## Au<sub>5</sub>Co, (101)-oriented film, approximately 11 Å thick, {331} in cubic notation, with nickel replacing the outermost gold
PBEsol results
work function φ: 4.8 eV

## YbLiO<sub>2</sub>, (001)-oriented film, ~7 Å thick
HSE06 results
work function φ: 4.3 eV

## GaRu<sub>2</sub>V<sub>2</sub> [Cmcm], (1 1 0) face, 11.9 Å thick layer
LDA results
work function φ: 3.7 eV

## Ni<sub>2</sub>TeSe<sub>3</sub>, neutral vacant Ni site (VNi) (next to 4 Se and 2 Te) in a sheet, 36 atoms/cell
PBEsol results
work function φ: 4.9 eV

## L12 Pt<sub>3</sub>Mg, (1 1 1) face, 11.3 Å thick layer
r2SCAN+D3(BJ)+SOC results
work function φ: 4.9 eV

## Sn<sub>3</sub>TaS<sub>2</sub>Se<sub>6</sub> [P2/m], 2D sheet, 1-layer
HSE12s results
remark: doubtful
work function φ: 5.5 eV

## MnMgP [P4/nmm], (1 0 0) face, 3.7 Å thick layer
HSEsol results
work function φ: 4.0 eV

## In<sub>2</sub>ZnLa<sub>3</sub> [P4/mmm], (1 0 1) face, 10.8 Å thick layer
HSE06 results
work function φ: 3.1 eV

## AlMnSi [P4/nmm], (0 0 1) face, 22.8 Å thick layer
v2-sregTM results
work function φ: 4.7 eV

## WPt5Zn4 [P4/mmm], (101) surface, 5.5 Å film
r2SCAN results
work function φ: 4.9 eV

## CrIr3 [Pm-3m], (111) surface, 6.5 Å film
mBEEF results
remark: doubtful
work function φ: 5.3 eV

## Co<sub>2</sub>Ti<sub>2</sub>Y [I4/mmm], (1 0 0) face, 12.3 Å thick layer
HISS results
work function φ: 3.5 eV

## ScZr2N3, (10-10) film, about 11 Å thick ({211} on the underlying cubic axes), with C for the outermost N
PBEsol results
work function φ: 3.9 eV

## NbHf<sub>3</sub>CN<sub>2</sub> [Imm2], (0 1 0) face, 11.3 Å thick layer
r2SCAN+SOC results
work function φ: 3.1 eV

## Na2PdCl6, neutral Na vacancy in a sheet, 36-atom cell
PBEsol results
remark: doubtful
work function φ: 7.6 eV

## RuCrMo<sub>2</sub>N<sub>4</sub> [P3m1], (11-20) face, 4.2 Å thick layer
r2SCAN results
work function φ: 4.2 eV

## InCuPdTi [F-43m], (1 1 0) face, 11.1 Å thick layer
PBEsol results
work function φ: 4.4 eV

## Ir<sub>5</sub>Fe [Cm], (0 1 0) face, 8.1 Å thick layer
LDA results
work function φ: 4.7 eV

## Ni<sub>2</sub>Co<sub>3</sub>Fe<sub>2</sub> [C2/m], (1 0 0) face, 3.8 Å thick layer
PBEsol results
work function φ: 4.4 eV

## Ni<sub>3</sub>GeTe<sub>2</sub> [P6<sub>3</sub>/mmc], 2D sheet, 2-layer slab
r2SCAN+D3(BJ) results
work function φ: 4.4 eV

## AlPd<sub>2</sub>Y<sub>2</sub> [P4/mbm], (1 0 1) face, 11.7 Å thick layer
SCAN+rVV10 results
work function φ: 3.3 eV

## Ru<sub>2</sub>Mg<sub>2</sub>P [P4/mbm], (1 0 0) face, 12.0 Å thick layer
PBEsol results
work function φ: 3.6 eV

## VMo [Pm-3m], (110) surface, 8.6 Å film
LDA results
work function φ: 4.5 eV

## InAg<sub>2</sub>Mg [Fm-3m], (1 1 0) face, 9.4 Å thick layer
PBEsol results
work function φ: 4.2 eV

## In<sub>4</sub>CuNi, (101)-oriented film, slab thickness ca. 7 Å, Miller indices {111} referred to the underlying cubic lattice
HISS results
remark: doubtful
work function φ: 4.2 eV

## AuNiPdTi, (100)-oriented film, ~8 Å thick
TM results
work function φ: 4.5 eV

## NiPt<sub>3</sub>La<sub>3</sub> [Imm2], (1 0 0) face, 4.0 Å thick layer
r2SCAN results
work function φ: 2.8 eV

## In<sub>2</sub>PSb [P2<sub>1</sub>/m], (0 1 0) face, 5.5 Å thick layer
HSE06 results
work function φ: 4.6 eV

## HfB [Cmcm], (0 0 1) face, 6.4 Å thick layer
HISS results
work function φ: 3.2 eV

## AlCoIrHf [F-43m], (1 1 0) face, 8.7 Å thick layer
PBEsol results
work function φ: 4.3 eV

## hexagonal Pt<sub>3</sub>U, (0001) face, 9.9 Å thick layer
PBEsol+SOC results
remark: doubtful
work function φ: 4.4 eV

## YAuO2 [R-3m], (10-10) surface, 10.2 Å film
r2SCAN+D3(BJ) results
work function φ: 4.6 eV